DFT results

r²SCAN run on wurtzite AlN, Y–N defect pair (Y_{Al}–Nᵢ), charge state +3 finished: Bader partial charge q on one nitrogen atom lying 2.8 Å from the defect center = -2.37 e, Bader partial charge q on one nitrogen atom lying 2.9 Å from the defect center = -2.37 e, average Bader charge of 2 N atoms 3.1 Å from the defect center = -2.25 e, Bader partial charge q on one aluminum atom lying 3.1 Å from the defect center = 2.40 e, Bader partial charge q on one aluminum atom lying 3.3 Å from the defect center = 2.40 e, Bader partial charge q on one nitrogen atom lying 3.6 Å from the defect center = -2.33 e